## NiIr intermetallic (space group R-3m)
r²SCAN results
ε1 at 633 nm: -22
imaginary part of the dielectric function at 633 nm: 28

## Ca2Ir3Al9 intermetallic (space group Cmcm)
r²SCAN results
ε1 at 633 nm: 3.8
imaginary part of the dielectric function at 633 nm: 7.0

## aluminium (space group I4/mmm)
r²SCAN results
ε1 at 633 nm: -61
imaginary part of the dielectric function at 633 nm: 16

## palladium selenide (Pd3Se4) (space group Fd-3m)
r²SCAN results
ε1 at 633 nm: -6.0
imaginary part of the dielectric function at 633 nm: 21

## HfCu2 intermetallic (space group I4/mmm)
r²SCAN results
ε1 at 633 nm: 6.0
imaginary part of the dielectric function at 633 nm: 24

## calcium gold nitride (Ca3AuN) (space group Pnma)
r²SCAN results
ε1 at 633 nm: 0.44
imaginary part of the dielectric function at 633 nm: 2.4

## palladium zinc arsenide (Pd8Zn2As) (space group Immm)
r²SCAN results
ε1 at 633 nm: -7.8
imaginary part of the dielectric function at 633 nm: 20

## barium indium antimonide (BaIn2Sb2) (space group R-3m)
r2SCAN+rVV10 results
ε1 at 633 nm: 16
imaginary part of the dielectric function at 633 nm: 12

## Y3MgAu2 (space group P4/mmm)
r²SCAN results
ε1 at 633 nm: -4.8
imaginary part of the dielectric function at 633 nm: 11

## Sc6Cu5In intermetallic (space group Cmmm)
r²SCAN results
ε1 at 633 nm: -0.58
imaginary part of the dielectric function at 633 nm: 9.5

## La2Ir4SnSi3 (space group P-4m2)
r²SCAN results
ε1 at 633 nm: 0.78
imaginary part of the dielectric function at 633 nm: 15

## rubidium sodium palladium antimonide (RbNaPdSb2) (space group Cmcm)
r2SCAN+rVV10 results
ε1 at 633 nm: 2.2
imaginary part of the dielectric function at 633 nm: 19